First-principles data

With MACE-MPA-0 (machine-learned potential), we obtain for Al$_{3}$YLa$_{2}$O$_{9}$ (space group Cmmm, #65) a cell volume per atom of 10.8 Å3/atom.